Computed values

* 33R-SiC in R3m, electrons: r2SCAN + SOC thermopower at 600 K for a doping level of 1e+18 cm⁻³ -604 uV/K, thermopower at 600 K for a doping level of 1e+19 cm⁻³ -406 uV/K, thermopower at 600 K for a doping level of 1e+20 cm⁻³ -216 uV/K, thermopower at 600 K for a doping level of 1e+21 cm⁻³ -68 uV/K
* Sn4Bi2Se7 in #12, p-type carriers: r2SCAN + SOC (remark: The undoped crystal's own electrons and holes change the coefficient by 10 μV/K or more up to 10²⁰ per cm³ at 300 K, up to 10²⁰ at 600 K and up to 10²¹ at 900 K, and the second set's often at heavier doping and lower temperature too. Those values, of which some even have their sign reversed, hang on the overlap, and on giving electrons and holes the same relaxation time. r2SCAN can close a real gap. HSE06 gives these bands no gap) thermopower at 600 K for a doping level of 1e+20 cm⁻³ -10 uV/K
* BaNb2O11P2 in #167, p-type carriers: HSE06 + SOC (remark: The holes are so heavy that they may hop rather than move in bands, which the calculation assumes) thermopower at 600 K for a doping level of 1e+18 cm⁻³ 805 uV/K, thermopower at 600 K for a doping level of 1e+19 cm⁻³ 607 uV/K, thermopower at 600 K for a doping level of 1e+20 cm⁻³ 410 uV/K, thermopower at 600 K for a doping level of 1e+21 cm⁻³ 217 uV/K
* ZrGeTe in #129, p-type carriers: r2SCAN + SOC (remark: The undoped crystal's own electrons and holes change the coefficient by 10 μV/K or more up to 10²¹ per cm³ at 300 K, up to 10²¹ at 600 K and up to 10²¹ at 900 K, and the second set's often at heavier doping and lower temperature too. Those values, of which some even have their sign reversed, hang on the overlap, and on giving electrons and holes the same relaxation time. r2SCAN can close a real gap. HSE06 gives these bands no gap) thermopower at 600 K for a doping level of 1e+18 cm⁻³ -1 uV/K, thermopower at 600 K for a doping level of 1e+19 cm⁻³ -1 uV/K, thermopower at 600 K for a doping level of 1e+20 cm⁻³ -1 uV/K
* Sb2Te5 in C2/m, electrons: r2SCAN + SOC (remark: The undoped crystal's own electrons and holes change the coefficient by 10 μV/K or more up to 10¹⁹ per cm³ at 600 K and up to 10¹⁹ at 900 K, and the second set's often at heavier doping and lower temperature too. Those values hang on the gap, and on giving electrons and holes the same relaxation time. r2SCAN usually makes a gap too narrow. HSE06 gives these bands a gap of 0.49 eV) thermopower at 600 K for a doping level of 1e+21 cm⁻³ -69 uV/K
* Ta3NaN5 in #63, electrons as charge carriers: HSE06 + SOC thermopower at 600 K for a doping level of 1e+20 cm⁻³ 8 uV/K
* ordered MgTe0.8Se0.2 in #156, electrons as charge carriers: HSE06 + SOC thermopower at 600 K for a doping level of 1e+18 cm⁻³ -400 uV/K, thermopower at 600 K for a doping level of 1e+19 cm⁻³ -203 uV/K, thermopower at 600 K for a doping level of 1e+20 cm⁻³ -43 uV/K
* Ta4Ca5O15 in #165, electrons as charge carriers: r2SCAN + SOC thermopower at 600 K for a doping level of 1e+18 cm⁻³ -692 uV/K, thermopower at 600 K for a doping level of 1e+19 cm⁻³ -495 uV/K, thermopower at 600 K for a doping level of 1e+20 cm⁻³ -305 uV/K, thermopower at 600 K for a doping level of 1e+21 cm⁻³ -158 uV/K
* ZnSrSi in #194, p-type carriers: r2SCAN + SOC (remark: The undoped crystal's own electrons and holes change the coefficient by 10 μV/K or more up to 10²⁰ per cm³ at 300 K, up to 10²⁰ at 600 K and up to 10²¹ at 900 K, and the second set's often at heavier doping and lower temperature too. Those values, of which some even have their sign reversed, hang on the overlap, and on giving electrons and holes the same relaxation time. r2SCAN can close a real gap. HSE06 gives these bands no gap) thermopower at 600 K for a doping level of 1e+19 cm⁻³ -9 uV/K, thermopower at 600 K for a doping level of 1e+20 cm⁻³ -7 uV/K
* PbLi8O6 in #148, p-type carriers: HSE06 + SOC thermopower at 600 K for a doping level of 1e+18 cm⁻³ 854 uV/K, thermopower at 600 K for a doping level of 1e+19 cm⁻³ 655 uV/K, thermopower at 600 K for a doping level of 1e+20 cm⁻³ 457 uV/K, thermopower at 600 K for a doping level of 1e+21 cm⁻³ 259 uV/K
* Cs2CdSe2O6 in #166, p-type carriers: HSE06 + SOC (remark: The holes are so heavy that they may hop rather than move in bands, which the calculation assumes) thermopower at 600 K for a doping level of 1e+18 cm⁻³ 862 uV/K, thermopower at 600 K for a doping level of 1e+19 cm⁻³ 664 uV/K, thermopower at 600 K for a doping level of 1e+20 cm⁻³ 465 uV/K, thermopower at 600 K for a doping level of 1e+21 cm⁻³ 265 uV/K
* BiAgBaTe3 in #11, p-type carriers: r2SCAN + SOC (remark: The undoped crystal's own electrons and holes change the coefficient by 10 μV/K or more up to 10¹⁸ per cm³ at 300 K, up to 10¹⁹ at 600 K and up to 10²⁰ at 900 K, and the second set's often at heavier doping and lower temperature too. Those values, of which some even have their sign reversed, hang on the gap, and on giving electrons and holes the same relaxation time. r2SCAN usually makes a gap too narrow. HSE06 gives these bands a gap of 0.54 eV) thermopower at 600 K for a doping level of 1e+21 cm⁻³ 28 uV/K